the reaction Ru(PF3)2* → Ru(PF3)* + PF3* on Ru/Si-terminated CsCl-type RuSi(110) precovered with 6.2 P per nm², 0.97 nm² cell; r2SCAN+rVV10//rev-vdW-DF2 (remark: the same calculation in rev-vdW-DF2 missed its lab check on clean surfaces' barriers; the surface itself rearranges; the layer rearranges into a higher form than its reference, and a lower one may exist); forward activation barrier from the adsorbed reactant: 1.35 eV; ETS − E(separately adsorbed products): 1.10 eV
reaction Ru(EtCp)(dmpd)* → Ru(EtCp)* + dmpd* on Ru(10-15) precovered with 5.9 O per nm², 1.69 nm² cell, dmpd: 2,4-dimethylpentadienyl; r2SCAN+rVV10//rev-vdW-DF2 (remark: the same calculation in rev-vdW-DF2 missed its lab check on clean surfaces' barriers; the layer rearranges into a higher form than its reference, and a lower one may exist; the barrier may be far too high, as the path may not begin at the reactant's lowest pose; the search may have missed a lower arrangement of the layer); forward activation barrier from the adsorbed reactant: 0.89 eV
the reaction Rh(CH2CHCHCH2)(Cp)* → Rh(CH2CHCHCH2)* + (Cp)* on Rh(111) precovered with 12.7 H per nm², 1.57 nm² cell; RPBE//rev-vdW-DF2 (remark: an adsorbate's ring lies on the surface, and has nearly left its metal; an adsorbed state may be short-lived; the reactant is unbound in this method, so this means little); forward activation barrier from the adsorbed reactant: 0.00 eV
cyclo[CH2CH2CH2CH2CH2CH]_ads → cyclo[CH2CH2CH2CH2CHCH]_ads + H_ads at the iridium (100) surface; optB88-vdW//rev-vdW-DF2 (remark: the same calculation in rev-vdW-DF2 missed its lab check); forward activation barrier from the adsorbed reactant: 0.42 eV
the reaction Mo((CH3)3CN)2Cl2* → Mo(CH3C(CH2)(CH3)N)((CH3)3CN)Cl2* + H* on Mo(110) precovered with 14.3 Al per nm², 1.75 nm² cell; RPBE//rev-vdW-DF2 (remark: an adsorbed state may be short-lived; it may split as it lands); forward activation barrier from the adsorbed reactant: 1.13 eV
the reaction Ta(CH3O)4(NH)* → Ta(CH3O)4* + NH* on N-terminated ε-TaN(10-11); RPBE//rev-vdW-DF2; forward activation barrier from the adsorbed reactant: 0.21 eV
the reaction CCHCHCC* → CCHCHC* + C* on Al/Ru-terminated RuAl(110); r2SCAN+rVV10//rev-vdW-DF2 (remark: the same calculation in rev-vdW-DF2 missed its lab check; the slab's lower magnetic state isn't used); forward activation barrier from the adsorbed reactant: 1.09 eV
reaction Cu(P(CH3)3)(Cp)* → Cu(Cp)* + P(CH3)3* on Cu(111); RPBE//rev-vdW-DF2 (remark: the reactant is unbound in this method, so this means little); forward activation barrier from the adsorbed reactant: 0.52 eV
reaction Ni(tmeda)Cl* → Ni(tmeda)* + Cl* on Ni/Si-terminated NiSi(010) (axes b < a < c), tmeda: tetramethylethylenediamine; rev-vdW-DF2 (remark: this method missed its lab check; only an estimate, as no saddle converged); forward activation barrier from the adsorbed reactant: 0.23 eV
the reaction Al(C2H5)(Cp)* → Al(C2H5)* + (Cp)* on Al/Cu-terminated η2-CuAl(001) (axes b < c < a); r2SCAN+rVV10//rev-vdW-DF2 (remark: the same calculation in rev-vdW-DF2 missed its lab check); forward activation barrier from the adsorbed reactant: 0.09 eV
the reaction Hf(CH3O)(MeCp)* → Hf(MeCp)* + CH3O* on Si-terminated HfSi(210) (axes b < c < a); optB88-vdW//rev-vdW-DF2 (remark: the same calculation in rev-vdW-DF2 missed its lab check); forward activation barrier from the adsorbed reactant: 1.68 eV
the reaction NiN* → Ni* + N* on Al-terminated NiAl(100); r2SCAN+rVV10//rev-vdW-DF2 (remark: the same calculation in rev-vdW-DF2 missed its lab check); forward activation barrier from the adsorbed reactant: 0.22 eV
the reaction SiH3CH3* → SiH2CH3* + H* on Mo/Si-terminated tetragonal MoSi2(110); rev-vdW-DF2 (remark: this method missed its lab check; an earlier saddle may be higher; the top lies below the separated reactants or products); forward activation barrier from the adsorbed reactant: 0.01 eV; apparent activation barrier, referenced to the gas-phase reactant: -1.35 eV
the reaction HMe-amd* → Me-amd* + H* on Co(0001), HMe-amd: N,N'-dimethylacetamidine, Me-amd: N,N'-dimethylacetamidinate; r2SCAN+rVV10//rev-vdW-DF2 (remark: the same calculation in rev-vdW-DF2 missed its lab check); forward activation barrier from the adsorbed reactant: 0.66 eV; apparent activation barrier, referenced to the gas-phase reactant: -1.11 eV
elementary step SiH3N(CH3)2* → N(CH3)2* + SiH3* on the Si-terminated C54-TiSi2(111) slab bearing 8.8 Br per nm², 1.36 nm² cell; optB88-vdW//rev-vdW-DF2 (remark: the same calculation in rev-vdW-DF2 missed its lab check on clean surfaces' barriers; the surface itself rearranges; an adsorbed state may be short-lived; it may split as it lands; the layer has a lower arrangement that the search missed; the layer rearranges into a higher form than its reference, and a lower one may exist; the search may have missed a lower arrangement of the layer; may include a further rebuilding of the surface; the layer is metastable; only an estimate, as no saddle converged); forward activation barrier from the adsorbed reactant: 2.36 eV
reaction iPr-amd* → CH3CH(CH3)NC(CH3)N* + CH3CHCH3* on Al/Cu-terminated θ-CuAl2(101), iPr-amd: N,N'-diisopropylacetamidinate; optB88-vdW//rev-vdW-DF2 (remark: the same calculation in rev-vdW-DF2 missed its lab check); forward activation barrier from the adsorbed reactant: 1.52 eV
SiH3Cl* → SiH2Cl* + H* on Si-terminated IrSi(011) (b < a < c) with 7.6 Si nm⁻² preadsorbed, 1.57 nm² cell; RPBE//rev-vdW-DF2 (remark: the reactant is unbound in this method, so this means little); forward activation barrier from the adsorbed reactant: 0.30 eV
CH3NH2_ads → CH2NH2_ads + H_ads on aluminum-terminated Ni2Al3(10-11); rev-vdW-DF2 (remark: this method missed its lab check); forward activation barrier from the adsorbed reactant: 1.36 eV; apparent activation barrier, referenced to the gas-phase reactant: 0.05 eV
CCC–H bond-breaking step CHCC* → CCC* + H* on Al-terminated D023-ZrAl3(110); rev-vdW-DF2 (remark: this method missed its lab check); forward activation barrier from the adsorbed reactant: 1.09 eV
the reaction Hf(cyclo[CCHCHCHCH])(NH)* → Hf(cyclo[CCHCHCHCH])* + NH* on Hf/N-terminated HfN(100); optB88-vdW//rev-vdW-DF2 (remark: the same calculation in rev-vdW-DF2 missed its lab check); forward activation barrier from the adsorbed reactant: 2.32 eV
reaction Rh(cyclo[CCHCHCHCH])* → Rh* + cyclo[CCHCHCHCH]* on Si-terminated MnP-type RhSi(011) (axes b < a < c) precovered with 15.2 Si per nm², 1.58 nm² cell; optB88-vdW//rev-vdW-DF2 (remark: the same calculation in rev-vdW-DF2 missed its lab check on clean surfaces' barriers; the surface itself rearranges; an adsorbed state may be short-lived; the saddle has no imaginary mode on a rigid slab); forward activation barrier from the adsorbed reactant: 1.15 eV
the reaction CH3NH2* → CH3* + NH2* on Si/Ti-terminated Ti5Si3(0001); rev-vdW-DF2 (remark: this method missed its lab check; the program warned about an electronic state); forward activation barrier from the adsorbed reactant: 1.19 eV; apparent activation barrier, referenced to the gas-phase reactant: -0.23 eV
cleavage of WOCl4* into WCl4* + O* on a tetragonal WSi2(112) slab terminated by Si and pre-covered by 4.8 CH3 per nm², 1.24 nm² cell; rev-vdW-DF2 (remark: this method missed its lab check on clean surfaces' barriers; includes a transfer of charge that depends on the cell, and is probably overstated); forward activation barrier from the adsorbed reactant: 1.43 eV
*CH2CHCHN(CH2)CH2 decomposition to *CH2NCH2 + *CH2CHCH over the Si-terminated (111) facet of NiSi2 already covered by 7.8 O adatoms per nm², 1.15 nm² cell; rev-vdW-DF2 (remark: this method missed its lab check on clean surfaces' barriers; the surface itself rearranges; the layer rearranges into a lower form than its reference; an adsorbed state may be short-lived; the layer has a lower arrangement that the search missed; counts from the reactant's rearranged layer; the search may have missed a lower arrangement of the layer; may include a further rebuilding of the surface); forward activation barrier from the adsorbed reactant: 1.56 eV
the reaction SiOCH3* → CH3O* + Si* on Si-terminated ZrSi2(021) (axes c < a < b); r2SCAN+rVV10//rev-vdW-DF2 (remark: the same calculation in rev-vdW-DF2 missed its lab check); forward activation barrier from the adsorbed reactant: 1.28 eV